We ran RPBE//rev-vdW-DF2 on the reaction Al(Me-amd)(C2H5)* → Al(Me-amd)* + C2H5* on Al-terminated RuAl(100) (Me-amd: N,N'-dimethylacetamidinate) and found that its activation barrier from the adsorbed reactant is 1.31 eV. We ran HSE06 on a defect pair of B incorporated on the Ga sublattice and a vacant Ga site in GaN (charge 0, spin 3/2, about C1 symmetry, nucleus: N with 3 Ga at 1.92 to 1.94 Å, 3.91 Å from the atom with the most spin) and found that its net p spin on the atom (in its PAW sphere) is 0.519 electrons. When Cu interstitial in a-Y2O3 (charge q = 0, average of all cells) is calculated with r²SCAN (remark: not checked against measurements; a learned potential made the glass; charge or spin leaves the guest in some cells), the barrier to migrate 10 Å from its lowest site is 2.68 eV. When a C atom (bonded to O and 2 C, and to Ru of the surface; C-O 1.42 Å, C-C 1.44 to 1.50 Å, C-surface Ru 2.11 Å) of intact adsorbed hexafluoroacetylacetone (enol) on bare (0001)-oriented ruthenium surface (adsorbed at an areal density of 0.99/nm²) is calculated with PBEsol ΔSCF on r²SCAN+rVV10 geometries (remark: not checked against measurements), the core-level C 1s binding-energy shift (relative to C bonded to O and 2 C in gaseous Hhfac, 1.31, 1.36 and 1.52 Å from its heavy neighbours, after adding the adsorbate-free surface's work function) is -3.13 eV. We ran CCSD(T) with measured sublimation enthalpies on the reaction IrH(PF3)4(g) + 5/2 (CH3)2NNH2(g) → Ir(s) + 2 HN(CH3)2(g) + 4 PF3(g) + HCN(g) + 2 NH3(g) and found that its reaction enthalpy at 298 K is 0.47 eV. We ran r²SCAN on antipolar orthorhombic (Pbca) ZrO2 with Sc on 6.25% of the cation sites and compensating vacancies on 1.56% of the O sites (clamped to the polar phase's (001) plane at +1% biaxial strain, in its own lowest orientation, one quasi-random Zr30Sc2O63 cell) (remark: not checked against measurements) and found that its energy relative to the polar Pca21 film is -9.2 meV per formula unit. When a C dangling bond back-bonded to three Si atoms near the SiO2/4H-SiC(11-20) interface (0.8 Å into the 4H-SiC from interface 2, total charge 0, reaction: C• + H2 → C-H + H) is calculated with HSE06 + transition-state theory with a kT/h prefactor (remark: one path at one site in one model; this method missed its lab check), the log10 of the zero-point-corrected forward rate per second (at 125 °C) is 2.8, the log10 of the zero-point-corrected forward rate per second (at 400 °C) is 7.2, the log10 of the zero-point-corrected reverse rate per second (at 125 °C) is 5.0 and the log10 of the zero-point-corrected reverse rate per second (at 400 °C) is 8.5. We ran r²SCAN+rVV10 with HSE06 band edges on As incorporated on the Mo sublattice in 2H-MoSe2 (at the chemical-potential limit giving the lowest formation energy, Δμ(As) = -0.34 eV, Δμ(Mo) = -2.27 eV (elemental references)) (remark: not converged with the cell's size; not checked against measurements) and found that its formation energy with Fermi level at valence band top (charge +1) is 2.79 eV. When the reaction SiF* + H* → HF* + Si* on Si-terminated hexagonal MoSi2(10-11) is calculated with RPBE//rev-vdW-DF2, the activation barrier from the separately adsorbed reactants is 2.00 eV. We ran r²SCAN ΔSCF on r²SCAN+rVV10 geometries on an O atom (bonded to O, and to Si of the surface) of intact adsorbed O2 on clean C54-TiSi2(001) (adsorbed at an areal density of 0.64/nm²) (remark: its lab check passed, but had no case like this; the thin slab distorts; the surface is metastable, as it has a lower form; at best metastable, as a reacted form is lower) and found that its core-level O 1s binding energy (from the Fermi level, calibrated to one measured line) is 531.47 eV. We ran optB88-vdW//r²SCAN+rVV10 on Mo(CO)6 adsorbed on OH-functionalized 4H-SiC(0001) with one group on each top-layer Si atom (0.98 nm² surface unit cell) (remark: not checked against measurements; on the hexagonally stacked one of this polytype's two terraces) and found that its molecular adsorption energy (negative if bound) is -0.50 eV. We ran PBEsol on tetragonal (P42/nmc) Hf0.5Zr0.5O2 with uncompensated vacancies on 1.56% of the O sites (clamped to the polar phase's (111) plane at -2% biaxial strain, in its own lowest orientation, one quasi-random Hf16Zr16O63 cell) (remark: the same calculation in r2SCAN+rVV10 missed its lab check; the tetragonal cell is distorted, and is tetragonal only on average) and found that its mean static permittivity (at fixed strain) is 24.0, its static permittivity normal to the film (at fixed strain, with its fourfold axis at about 55° to the film's normal) is 19.8, its lowest principal static permittivity (at fixed strain) is 17.2, its middle principal static permittivity (at fixed strain) is 23.0 and its highest principal static permittivity (at fixed strain) is 31.7. When the etch step (*O)3Si(OH) + HBr(g) → (*O)3SiBr + H2O(g) (HBr replacing OH) on amorphous SiO2 (4.1 OH/nm²) (reactant-state bonds at one Si centre: r(Si–O) = 1.59/1.61/1.64/1.65 Å, cell area = 1.45 nm²) is calculated with transition-state theory on rev-vdW-DF2//r²SCAN+rVV10 (remark: r2SCAN+rVV10 missed its lab check on barriers; a lower path may exist; one patch of a glass that a learned potential made; one site of one small amorphous model; the surface is metastable, as it has a lower form), the log10 of the rate of crossing the barrier in s⁻¹ (from the gas at 1 Torr, per free site, 25 °C) is -15.8, the log10 of the rate of crossing the barrier in s⁻¹ (from the gas at 1 Torr, per free site, 250 °C) is -7.9, the log10 of the rate of crossing the barrier in s⁻¹ (from the gas at 1 Torr, per free site, 600 °C) is -3.5, the log10 of the rate constant of crossing the barrier in s⁻¹ (from the adsorbed state, 25 °C) is -12.5, the log10 of the rate constant of crossing the barrier in s⁻¹ (from the adsorbed state, 250 °C) is -1.6 and the log10 of the rate constant of crossing the barrier in s⁻¹ (from the adsorbed state, 600 °C) is 4.3. We ran transition-state theory on rev-vdW-DF2//r²SCAN+rVV10 on the reaction CF3C2H4SH → C3H4F3S* + H* (by S-H scission) on Cu (111), bare (in-plane cell area 0.88 nm², pressure of the gas 10 Pa) (remark: this method missed its lab check on sticking probabilities) and found that its Arrhenius activation energy of the reaction from the adsorbed state (250 °C) is 0.33 eV, its log10 of the rate constant of the reaction from the adsorbed state in s⁻¹ (250 °C) is 9.7, its log10 of the reverse rate constant in s⁻¹ (250 °C) is 4.3 and its log10 of the reaction probability per collision (250 °C) is -1.5. When an O atom (bonded to 2 In and 2 Zn; 3.19 Å from the defect) at an O vacancy holding one H (charge +1; as H on metal; the missing O was bonded to 2 In and 1 Zn; nearest metals Zn at 1.8 Å, In at 2.1 Å, Zn at 2.7 Å, In at 2.7 Å and Zn at 2.9 Å) in amorphous In-Zn oxide (In:Zn = 1:3) is calculated with r²SCAN (remark: such values missed their lab check; a learned potential made the glass; includes a lasting rearrangement of the glass; the sign means little, as η is near 1), the quadrupole coupling C_Q of ¹⁷O is 1.71 MHz and the field-gradient asymmetry η is 0.94. When missing O atom with F added, near the boundary of amorphous Al2O3 on amorphous InGaZn4O7 (at a depth of 6.4 Å in amorphous InGaZn4O7 from interface 1) is calculated with HSE06 (remark: one site in one model; not checked against measurements), the binding energy (positive if bound) relative to a free F atom (charge +1 before and after) is 5.51 eV and the binding energy (positive if bound) relative to a free F atom (Fermi level at the CBM of amorphous InGaZn4O7) is 4.83 eV.